Pd substituting for one Ni atom at a depth of 0.1 Å in Ni/Si-terminated NiSi(010), b < a < c setting by rev-vdW-DF2 (remark: this method missed its lab check on pure metals) → E_sub (Pd from Pd(s), Ni to FM Ni(s)) -0.34 eV, solute segregation energy (zero at the corresponding site 5.0 Å deep, negative where this site is more stable) -0.56 eV
Rh (elemental rhodium) (space group No. 225), (111) cleavage with O occupying interstitial sites on the fracture plane, oxygen sheet concentration 4.0/nm², equivalent to 1 in every 4 primitive planar cells, neutral supercell, split at an interlayer distance of 2.19 Å by RPBE on rescaled r²SCAN geometries (remark: not checked against measurements; may be of another magnetic state) → rigid ΔW_sep per O atom (doped minus pure crystal) -2.38 eV, critical stress σ_c for rigid cleavage, estimated at the r²SCAN peak-stress opening 21.5 GPa, estimated change in peak cohesive stress (σ_max − σ_max,pure)/σ_max,pure at the r2SCAN peak-traction opening -27.7 %
hydrogenated amorphous carbon (a-C:H) with 36% H (modelled as C96H54), reaction C-C + HBr → C-Br + H-C of one molecule with one C-C bond, at one 1.58 Å bond picked for a low transition state, with the attacked C bonded to 4 C, and the leaving C to 1 H and 2 C at angles of 110° and 125° to the bond by PBE0-D3(BJ) on r²SCAN+rVV10 geometries (remark: the glass is a bond-switching model; a higher saddle may lie on the way) → calculated transition-state band gap at Γ 2.42 eV
oxygen-doped 2H-MoTe2 (P63/mmc) at a doping level of 5.4×10²⁰ atoms/cm³ (2.08% Te-site substitution), bulk layered material, ordered neutral dopants, lattice constants fixed at pristine r2SCAN+rVV10 values, SOC neglected by TASK on r²SCAN+rVV10 geometries (remark: not checked against measurements) → shift of the valence band maximum on doping, referenced to the host atomic cores 0.070 eV, remaining spectral weight at the top of the valence band 91 %, VBM weight on O 1.8 %, doping-induced conduction band edge shift (aligned at the host cores) 0.052 eV, Bloch spectral weight of the CB edge 79 %, percentage contribution of oxygen to the conduction band minimum (CBM) 0.4 %